Formula  Symmetry  Case  Method  Remark  Result
electron-attachment-induced fragmentation of vapor-phase WOF4 into WF4⁻ and neutral O  -  -  B2GP-PLYP-D3(BJ)//ωB97X-D3(BJ)  not checked against measurements  thermochemical threshold energy at 0 K 5.34 eV
m-hafnium(IV) oxide  -  Li(i), total spin moment of 0 μB in the +1 charge state and 1 μB in the 0 charge state  DD-r2SCAN  one charge is never the lowest (negative U); from an extrapolated curve; such values missed their lab check  relaxation energy (charge 0, from the geometry of charge +1) 0.89 eV; Huang Rhys factor (charge 0, from the geometry of charge +1) 23
amorphous indium gallium oxide with an atomic In:Ga ratio of 1:5  -  O atom (bonded to 1 In and 2 Ga; 2.46 Å from the defect) at an O vacancy holding two H (charge +2; as one H on metal and a hydroxyl; the missing O was bonded to 1 In and 3 Ga; nearest metals Ga at 1.9 Å, Ga at 2.2 Å, Ga at 2.3 Å, In at 2.5 Å and Ga at 3.6 Å)  HSE06 on r2SCAN geometries  such values missed their lab check; a learned potential made the glass  quadrupole coupling C_Q of ¹⁷O 5.31 MHz
initially clean RuAl(110) after adsorption of 4.0 I atoms per nm²  -  A = 1.00 nm² per surface cell  r2SCAN+rVV10  from a provisional projection; r2SCAN+rVV10's magnetism here may be an artefact  mean I-Ru ICOHP (added I bonded to 2 Ru) -1.78 eV; mean I-Ru bond order ICOBI (added I bonded to 2 Ru) 0.35
(0001) surface of fluorinated α-Al2O3, 15.3 F atoms/nm²  -  reaction Al(acac)2* + F* → Al vacancy + AlF(acac)2(g) at a top Al atom (originally bonded to 3 O and 3 F), A = 1.37 nm² per surface cell  ωB97M-V//r2SCAN+rVV10  not checked against measurements; a state may be metastable  desorption energy of the etch product 2.14 eV
the aqueous conversion of [CeF(H2O)7]²⁺ (distorted dodecahedral, doublet) to [CeF(H2O)6]²⁺ (pentagonal bipyramidal, doublet)  -  balanced by liquid water  r2SCAN-D4/SMD//B3LYP-D4 with no outer waters  not checked against measurements; Ce's f orbital was held fixed, which can move it by several kJ/mol  standard Gibbs energy change at 25 °C 11.1 kJ/mol
4H-SiC  P63mc  B on C's site, on the quasi-cubic site of C, net spin 2 μB at charge +1 and 1 μB at charge 0  r2SCAN  one charge would lose its carrier to a band; this method missed its lab check  transition level above valence band (+1/0) -0.09 eV; transition level below conduction band (+1/0) 2.70 eV
WCl5 adsorbed on bare MgO(100)  -  coverage 0.71 per nm², intact  ωB97M-V//r2SCAN+rVV10  not checked against measurements; a bond of the surface opens  adsorption energy (negative if bound) -3.19 eV
Si(100)-(2×1), with one Cl on each dimer atom  -  etch step (*Si)2(*SiCl)SiCl + HF(g) → (*Si)2(*SiCl)SiF + HCl(g) (HF replacing Cl), 1.18 nm² cell  HSE06-D3(BJ)//r2SCAN+rVV10 with a CCSD(T) cluster correction  not checked against measurements  adsorption energy before reaction (negative if bound) -0.11 eV; reaction energy (from the separated reactants to the separated products) -0.12 eV; reaction energy (from the separated reactants to the adsorbed products, before desorption) -0.29 eV; desorption energy of the gaseous product 0.17 eV
F⁺ fragment ion production via e⁻ + SbFBr2 → SbBr2 + F⁺ + 2e⁻ in the gas phase  -  -  r2SCAN-D4//ωB97X-D3(BJ)  not checked against measurements  thermochemical threshold energy at 0 K 22.07 eV
fluorinated bixbyite In2O3(111), with 3.4 F per nm²  -  ligand transfer F* + HI → I* + HF, which hands I to a top In atom (originally bonded to 3 O and 3 F), 1.78 nm² cell  r2SCAN+rVV10  -  zero-point correction to the activation barrier (from the adsorbed state) -0.04 eV; zero-point correction to the transition-state energy (relative to the separated reactants) 0.00 eV; zero-point correction to the adsorption energy before reaction 0.04 eV; zero-point correction to the reaction energy (from the separated reactants to the separated products) 0.07 eV
N occupying the oxygen site in amorphous 2:2:1 In-Ga-Zn oxide  -  O site originally coordinated by four In atoms at 2.10, 2.11, 2.16 and 2.65 Å  HISS  a learned potential made the glass; not checked against measurements, and a related check on crystals missed; a single hole may be bound too weakly; one site in one model  transition level below conduction band (+1/0) 1.52 eV; transition level below conduction band (0/-1) 1.59 eV; transition level above valence band (+1/0) 1.82 eV; transition level above valence band (0/-1) 1.76 eV
gas-phase dissociative ionization e⁻ + GaH3(thf) → GaH3⁺ (as loosely held pieces) + THF + 2 e⁻  -  thf: tetrahydrofuran  ωB97M-V//ωB97X-D3(BJ)  not checked against measurements  thermochemical threshold energy at 0 K 10.95 eV
uncovered (111) face of iridium  -  N atom (bonded to 2 C and Ta; N-C 1.45 Å, N-Ta 2.08 Å) of intact adsorbed Ta(NMe2)5, coverage 0.98 × 10¹⁴ cm⁻²  r2SCAN on r2SCAN+rVV10 geometries  partly dissociated, with a bond stretched by over 18%  Bader charge of N (ground state) -1.23 e
gaseous pentamethylcyclopentadiene (C5Me5H)  -  C atom (bonded to H and 3 C), isolated molecular species  PBEsol ΔSCF on r2SCAN+rVV10 geometries  -  core-level C 1s binding energy (from the vacuum level, calibrated to one measured line) 290.31 eV; core-level C 1s binding-energy shift (relative to C bonded to 4 H in gaseous CH4) -0.53 eV
dried amorphous SiO2, with strained, exposed Si and 1.4 free OH per nm²  -  surface O atom (bonded to Cl of the adsorbate; 1.3 Å above the adsorbate-free surface's top heavy atom) beside reacted ClF3 (split into ClFO (with O from the slab, with no bond to the surface) and 2 × F (on Si)), coverage 0.69 per nm²  r2SCAN ΔSCF on r2SCAN+rVV10 geometries  its lab check passed, but had no case like this; one small patch, and a learned potential made the glass; the surface is metastable, as it has a lower form; other products may be lower  initial-state part of the O 1s shift (relative to the substrate's own line) 1.67 eV